Calculated properties

Q: What does transition-state theory on r2SCAN+rVV10 give for the reaction Si-O + CH3OH → Si-OCH3 + H-O of one molecule with one Si-O bond in amorphous SiOCN with 11 at.% H (Si40O40N18C10H14 model) (at one 1.68 Å bond picked for a low product, with the attacked Si bonded to 2 O, 1 N and 1 C, and the leaving O to 2 Si at an angle of 153° to the bond) (remark: not checked against measurements; the glass is a bond-switching model; no tunnelling or back reaction)?
A: The log10 of the pre-exponential factor in s⁻¹ at 900 °C, including the zero-point contribution is 11.6.

Q: What does r2SCAN with HSE06 band edges give for Pb on Zr's site in HfZrO4 [P21] (an ordered alloy) (remark: such peaks were too low in GaN)?
A: The PL peak position for radiative electron capture by the -1 charge state is 1.95 eV.

Q: What does CCSD(T)//ωB97X-D3(BJ) give for MnH(CO)4 → MnH(CO)3 + CO (gas phase) (remark: not checked against measurements; some of this molecule's thresholds have a large triples correction; a ground state's spin is unsure; spin-contaminated)?
A: The bond dissociation energy (BDE) at 0 K is 1.86 eV.

Task: estimate the r2SCAN-D4/SMD//B3LYP-D4 result for the aqueous cleavage of the Si-N bond of Si(OH)3-NH2 (a cluster model of silicon nitride) by H3PO4 (6 further explicit waters, etchant at 1 mol/L, associative path) (remark: this method missed its lab check; the change with temperature is unreliable; ωB97M-V's Si-N barriers are far below those from measured etch rates).
Answer: log₁₀(k_TST/s⁻¹) per bond (80 °C, [etchant] = 1 M) 8.6 and log₁₀(k_TST/s⁻¹) per bond (160 °C, [etchant] = 1 M) 9.5

Q: What does LAK on r2SCAN geometries give for an O atom (bonded to 2 In and 1 Ga; to 2 In, 1 Ga and 1 Zn without the defect; 3.67 Å from the defect) at interstitial H (charge +1; as a hydroxyl; nearest metals In at 2.4 Å, In at 2.6 Å, Ga at 3.0 Å, In at 3.1 Å and In at 3.3 Å) in amorphous In-Ga-Zn oxide (In:Ga:Zn = 3:2:1) (remark: such values missed their lab check; a learned potential made the glass)?
A: The C_Q(¹⁷O) is -4.22 MHz.

Q: What does HSE06 (partly with r2SCAN force constants) + T-matrix and Boltzmann transport give for N on O's site in alpha-Ga2O3 [R-3c] (charge +5, N relaxed off the site, like an interstitial beside a vacancy, no free-carrier scattering, 1e20 defects/cm³, averaged over directions) (remark: the same calculation in r2SCAN missed its lab check on dopants that give free carriers; the defect's scattering is probably a little low)?
A: The κ_lat at room temperature with the defect modeled as a pure force-constant perturbation is 9.44 W m⁻¹ K⁻¹.

Task: estimate the rev-vdW-DF2 result for PH on (110)-oriented tetragonal MoSi2 with a mixed Mo/Si terminating layer.
Answer: sum of net atomic Bader charges over the adsorbate -1.02 e, Δφ on adsorption at 1.25 nm² per adsorbate -0.15 eV and harmonic ν_max of the adsorbate 2226 cm⁻¹

Task: estimate the LAK ΔSCF on r2SCAN geometries result for an O atom (neighbours In at 2.05 Å (which has 5 O), Zn at 2.16 Å (5 O), In at 2.28 Å (6 O), In at 2.29 Å (6 O)) in amorphous In-Ga-Zn oxide (In:Ga:Zn = 2:1:3) (defect-free, quenched sample 6) (remark: not checked against measurements; a learned potential made the glass).
Answer: O 1s core-level shift (CLS) from the mean O binding energy in the pristine film -0.59 eV

Task: estimate the LDA result for polar orthorhombic (Pca21) Hf0.5Zr0.5O2 with Si on 6.25% of the cation sites and uncompensated vacancies on 1.56% of the O sites (stress-free, one quasi-random Hf15Zr15Si2O63 cell, uniform polarization reversal with the polar and spacer layers swapping roles) (remark: the same calculation in r2SCAN+rVV10 missed its lab check; real films switch at far lower fields).
Answer: intrinsic coercive field from the maximum slope of the switching path, forward 28.2 MV/cm and homogeneous-switching coercive field from the path's steepest slope, backward 13.6 MV/cm

Task: estimate the r2SCAN+rVV10 result for an F atom (in ClF2; bonded to Cl, and to Hf of the surface) of reacted ClF3 (split into ClF2 (on Hf and O) and F (on Hf)) on hydroxylated monoclinic HfO2(001) surface (7.6 bridging OH/nm²) (adsorbed at a surface density of 0.95 × 10¹⁴ per cm²) (remark: other products may be lower).
Answer: d_F-Cl 1.96 Å, F–Hf bond length to the surface 2.16 Å and z − z(top heavy atom of the adsorbate-free surface) 0.9 Å

Q: What does binary-encounter-Bethe (BEB) theory on Hartree-Fock orbitals with an ωB97M-V threshold give for gaseous SnMe2Et (name: ethyldimethyltin) (remark: this method missed its lab check)?
A: The total electron ionization (EI) cross-section maximum is 16.0 Å².

Q: What does HSE06 give for a Rh-for-Ga substitution in gallium monoarsenide (net magnetization 1 μB (q = +1), 2 μB (q = 0)) (remark: the spin is unsure; such values missed their lab check)?
A: The reorganization energy in charge state +1, from the optimized geometry of charge state 0 is 0.14 eV, the mean number of phonons emitted (Huang–Rhys factor) on relaxing in charge state +1 from the charge 0 geometry is 10, the energy of the effective phonon mode at charge +1, 1D configuration coordinate for the +1/0 transition is 13 meV, the reorganization energy in charge state 0, from the optimized geometry of charge state +1 is 0.15 eV, the mean number of phonons emitted (Huang–Rhys factor) on relaxing in charge state 0 from the charge +1 geometry is 10 and the energy of the effective phonon mode at charge 0, 1D configuration coordinate for the +1/0 transition is 13 meV.

Q: What does PBEsol ΔSCF on r2SCAN+rVV10 geometries give for a B atom (in BCl2; bonded to 2 Cl, and to 3 Ta of the surface) of the adsorbed product of the step BCl3 → BCl2* + Cl* on bare Ta(110) (coverage 0.81 per nm²) (remark: its lab check passed, but had no case like this; the product may have lower forms)?
A: The EB(B 1s) (EF = 0, calibrated to one experimental line) is 189.89 eV.

Q: What does PBEsol ΔSCF on r2SCAN+rVV10 geometries give for a C atom (bonded to H and 2 C, and to Zn of the surface) of intact adsorbed Pt(MeCp)Me3 on am-InGaZnO4 with a surface OH concentration of 6.9 per nm² (adsorbed at a surface density of 0.86 × 10¹⁴ per cm²) (remark: its lab check passed, but had no case like this; one small patch, and a learned potential made the glass; the surface is metastable, as it has a lower form; partly dissociated, with a bond stretched by over 18%; a bond of the surface opens)?
A: The C 1s core ionization energy (relative to the vacuum level of the surface with no adsorbate, calibrated using one experimental peak) is 288.92 eV.

Task: estimate the HSE06 result for O_i near the a-ZrO2/a-SiO2 interface (host a-ZrO2, depth from interface 1: 0.6 Å, bonded neighbors: 2 O at q = +2, 2 Si and 1 Zr at q = -2, Fermi level: VBM of a-ZrO2, reservoir: O2 molecules) (remark: one site in one model; includes a wider rearrangement of the stack; the defect moves or rebonds away from this site; not converged with the cell's size; an unsure charge correction; its depth differs with its charge; not checked against measurements).
Answer: formation energy (q = -2) 4.00 eV

Q: What does r2SCAN on HSE06 geometries give for a substitutional Rh impurity in carbon [No. 227] (0 charge state, S = 1/2, near-C3v symmetry)?
A: The net spin magnetization summed over all C sites is 0.73 electrons and the net spin magnetization summed over all Rh sites is 0.27 electrons.

Task: estimate the DD-PBE0 on r2SCAN geometries result for one W interstitial in hydrogenated amorphous silicon carbide, a-SiC:H, at 42% H (total charge 0, sample mean over the set of cells) (remark: not checked against measurements; the glass is a bond-switching model; a lower path may be missing; an electronic state is unsure; a saddle is unconfirmed).
Answer: Em for migration 10 Å away from the lowest-energy site 7.74 eV

Task: estimate the RPBE//r2SCAN+rVV10 result for the reaction Sn* + 4 F* + 2 CH3OH(g) → Sn vacancy + SnF2(OCH3)2(g) + 2 HF(g) at a top Sn atom (originally bonded to 5 O and 1 F) on fluorinated rutile SnO2 (110) facet with 9.3 × 10¹⁴ F atoms/cm² (in-plane supercell area: 1.29 nm2) (remark: r2SCAN+rVV10 missed its lab check on which materials etch; its electronic state is in doubt; sensitive to the slab's thickness).
Answer: overall reaction energy, normalized per atom removed 3.25 eV

Q: What does rev-vdW-DF2 give for atomic H adsorbed on Si-terminated CoSi2(111) precovered with 2.7 Me-amd per nm² (1.49 nm² cell, Me-amd: N,N'-dimethylacetamidinate) (remark: the layer rearranges into a lower form than its reference)?
A: The shortest H–Co bond length between adsorbate and surface is 1.58 Å and the shortest H–Si bond length between adsorbate and surface is 1.77 Å.

Q: What does PBEsol at r2SCAN's lattice give for an Al-for-Sc substitution neighboring a F-for-O substitution in cubic scandium sesquioxide (C1-symmetric defect with net charge 0)?
A: The interatomic distance d_Al–O from the defect Al, averaged over 2 adjacent O atoms is 1.918 Å and the length of the defect's F-Al bond is 2.016 Å.

Q: What does r2SCAN molecular dynamics give for the recoil ejection of AlCl from the surface of initially bare Al(110), then modified (added Cl: 13.3 per nm²) (kick along the outward normal to the group fragment of 1 Al and 1 Cl as a whole with ligands that it shared with its neighbours, which has 6 Al-Al and 1 Cl-Al bonds to the surface and whose Al lies 5.69 Å below the highest atom, 0.90 nm² cell at 0 K, one trajectory after a recoil of 6.039 eV, the departing fragment being the kicked atoms with any ligands that hung on them, less any that have broken away) (remark: may be off, as the trajectory didn't conserve energy well)?
A: The sum of the atomic-sphere magnetic moments of the departing fragment at 13.57 fs is 0.00 μB, the sum of the atomic-sphere magnetic moments of the departing fragment at 27.28 fs is 0.00 μB, the sum of the atomic-sphere magnetic moments of the departing fragment at 44.15 fs is 0.00 μB, the sum of the atomic-sphere magnetic moments of the departing fragment at 63.77 fs is 0.00 μB, the sum of the atomic-sphere magnetic moments of the departing fragment at 97.7 fs is 0.00 μB and the sum of the atomic-sphere magnetic moments of the departing fragment at 140.55 fs is 0.00 μB.

Task: estimate the r2SCAN result for a Ga atom (with a share of the trapped electrons; neighbours O at 1.87, 1.89 and 2.07 Å; nearest metal Ga at 2.54 Å; 4.54 Å from the defect) at interstitial H (charge -1; as a hydroxyl; nearest metals Ga at 2.4 Å, Ga at 2.6 Å, Zn at 2.7 Å, Ga at 2.8 Å and Ga at 2.8 Å) in amorphous Ga-Zn oxide (Ga:Zn = 1:1) (remark: a learned potential made the glass; metals trap two of the electrons).
Answer: additional s electron count in the atom's sphere compared with its defect-free value 0.12

Task: estimate the harmonic transition-state theory on rev-vdW-DF2 result for the surface reaction CHCHCHCC_ads → CHCHCC_ads + CH_ads on Ni2Al3(10-11), Al termination (remark: this method missed its lab check on barriers).
Answer: log₁₀ of the forward rate constant kf (s⁻¹) at 200 °C -2.7, log₁₀ of the forward rate constant kf (s⁻¹) at 300 °C 0.1, log₁₀ of the forward rate constant kf (s⁻¹) at 400 °C 2.1 and 300 °C reverse rate constant per site at unit coverages, log10(k/s⁻¹) -5.8

Q: What does r2SCAN give for an O atom (bonded to 3 In and 1 Zn; 3.95 Å from the defect) at interstitial H (charge -1; as a hydroxyl; nearest metals Ga at 2.3 Å, In at 2.6 Å, In at 2.8 Å, In at 2.8 Å and Ga at 3.0 Å) in amorphous In-Ga-Zn oxide (In:Ga:Zn = 3:1:2) (remark: such values missed their lab check; a learned potential made the glass; it may ionize in a larger cell; metals trap two of the electrons, and in HSE06 such forms are almost never as stable as charge +1)?
A: The C_Q(¹⁷O) is -3.40 MHz and the quadrupole asymmetry parameter η is 0.33.